First-principles data

Compound & Space group & System & experiment & Method & Result \\
\hline
Al3Ga3S6Se2Te & Cm & biaxially strained by +3% in the (001) plane & - & LDA & theoretical band-gap energy 0.45 eV \\
S3SeVW & P3m1 & under an applied pressure of 2 GPa & - & LDA & DOS within ~0.4 eV of EF 0.423 states/eV per atom; spin polarization near EF -3.88 %; max. atomic spin moment ms 0.373 μB \\
Al3Pu & Pm-3m & - & Al3Pu (phase not stated): formation enthalpy = -0.4685 eV/atom & MACE-MPA-0 (machine-learned potential) & formation energy from the elements -0.32 eV per atom \\
MgAlInSiO6 & R3 & - & - & HSE06 & theoretical band-gap energy 5.44 eV \\
Al2AsP & P-4m2 & - & - & HSE06 & theoretical band-gap energy 2.07 eV \\
Ni2Pd3 & C2/c & ferromagnetically ordered & - & r2SCAN & magnetic moment per atom 0.55 μB/atom \\
Pb5Se2Te3 & Immm & - & - & PET-OMat-S (machine-learned potential) & formation energy from the elements -0.47 eV per atom \\
LaNaO6Zr2 & R3 & ε_[1-100] = -2.25%, uniaxial & - & sX-LDA & theoretical band-gap energy 5.32 eV \\